{"formula": "NbS2", "sg": "Fmm2", "xc": "EV93", "mean density of states in a window of roughly ±0.2 eV centred on E_F [states/eV per atom]": 0.913, "mean carrier speed at the Fermi energy [10⁵ m/s]": 2.214}
{"formula": "AuGa4Sb", "sg": "R-3m", "case": "on the lattice of AuSn4Sb", "xc": "optB86b-vdW", "mean density of states in a window of roughly ±0.2 eV centred on E_F [states/eV per atom]": 0.487}
{"formula": "Pt₂TiS₅Se", "sg": "P3m1, trigonal", "xc": "N12", "mean density of states in a window of roughly ±0.2 eV centred on E_F [states/eV per atom]": 0.112}
{"formula": "inverse Heusler CoMn₂Ge", "sg": "F-43m, cubic", "case": "(001)-plane biaxial strain: -2.25%, cell clamped out of plane", "xc": "WC", "mean density of states in a window of roughly ±0.2 eV centred on E_F [states/eV per atom]": 0.794, "mean carrier speed at the Fermi energy [10⁵ m/s]": 1.262, "spin polarization P close to the Fermi level [%]": 97.80, "largest on-site spin moment [Bohr magnetons]": 2.449}
{"formula": "PtCoSi₂", "sg": "Pmc2₁, orthorhombic", "xc": "HISS", "mean density of states in a window of roughly ±0.2 eV centred on E_F [states/eV per atom]": 0.098, "modulus of rigidity (Hill average) [GPa]": 134.4, "modulus of elasticity (Hill average) [GPa]": 336.2, "Voigt-Reuss-Hill Poisson ratio ν_VRH": 0.251, "longitudinal sound speed in the polycrystalline material [km/s]": 6.337, "transverse wave speed c_T in a polycrystalline solid [km/s]": 3.655}
{"formula": "NiIr₈", "sg": "I4/mmm, tetragonal", "case": "(110) plane strained biaxially by +2%", "xc": "WC", "mean density of states in a window of roughly ±0.2 eV centred on E_F [states/eV per atom]": 1.157}
{"formula": "In₂La₄O", "sg": "I4/mmm, tetragonal", "xc": "DFT-r2SCAN", "mean density of states in a window of roughly ±0.2 eV centred on E_F [states/eV per atom]": 0.592}
{"formula": "Ni₃CuV₄", "sg": "Fmm2, orthorhombic", "case": "(001) plane strained biaxially by +0.75%", "xc": "DFT-r2SCAN", "mean density of states in a window of roughly ±0.2 eV centred on E_F [states/eV per atom]": 1.113, "E_strain [meV atom⁻¹]": 1.455, "average in-plane stress (tensile positive) [GPa]": 2.708}
{"formula": "Pt5Sn2", "sg": "P4/mmm", "case": "+2% uniaxial strain along [110], other dimensions held", "xc": "DFT-r2SCAN", "mean density of states in a window of roughly ±0.2 eV centred on E_F [states/eV per atom]": 0.204, "E_strain [meV atom⁻¹]": 6.244, "axial stress under uniaxial loading (tensile positive) [GPa]": 5.375}
{"formula": "FeHf₃", "sg": "Cmcm, orthorhombic", "case": "(001)-plane biaxial strain: +3%, cell clamped out of plane", "xc": "DFT-PBEsol", "mean density of states in a window of roughly ±0.2 eV centred on E_F [states/eV per atom]": 1.175, "E_strain [meV atom⁻¹]": 27.85, "average in-plane stress (tensile positive) [GPa]": 7.423}
{"formula": "ReKBr₆", "sg": "R-3, rhombohedral", "case": "(0001)-plane biaxial strain: -3%, cell clamped out of plane", "xc": "DFT (LDA)", "mean density of states in a window of roughly ±0.2 eV centred on E_F [states/eV per atom]": 0.567, "spin polarization P close to the Fermi level [%]": 93.61, "largest on-site spin moment [Bohr magnetons]": 1.423}
{"formula": "DyRbO₂", "sg": "R-3m, rhombohedral", "xc": "DFT-r2SCAN", "remark": "doubtful: the average over energy may be far from the value at the Fermi level itself, and can even change the other way", "mean density of states in a window of roughly ±0.2 eV centred on E_F [states/eV per atom]": 1.076}
{"formula": "MgGeSi2N4", "sg": "I-4", "xc": "r²SCAN+rVV10", "mean density of states in a window of roughly ±0.2 eV centred on E_F [states/eV per atom]": 0.055}
{"formula": "ScGeSe₃", "sg": "Cmc2₁, orthorhombic", "xc": "DFT (LDA)", "mean density of states in a window of roughly ±0.2 eV centred on E_F [states/eV per atom]": 0.284}
{"formula": "ScMg₂O₄", "sg": "I4/mmm, tetragonal", "xc": "DFT-r2SCAN", "mean density of states in a window of roughly ±0.2 eV centred on E_F [states/eV per atom]": 0.750}
{"formula": "CoRu₃NbTi₃", "sg": "P4mm, tetragonal", "xc": "DFT-r2SCAN", "mean density of states in a window of roughly ±0.2 eV centred on E_F [states/eV per atom]": 0.366, "spin polarization P close to the Fermi level [%]": 26.84, "largest on-site spin moment [Bohr magnetons]": 1.669, "local orbital moment on the most magnetic species [Bohr magnetons]": 0.052}